First-principles data

Zn_Si defect near the interface between amorphous SiO$_2$ and the amorphous InGaZnO$_4$ beneath it, 5.3 Å into the amorphous SiO2 from interface 1, at a site bonded to 4 O
functional: TASK
remark: one site in one model; a metastable level in HSE06; the same calculation in HSE06 missed its lab check
defect level (-1/-2) above E$_V$ of a-InGaZnO$_4$: 1.72 eV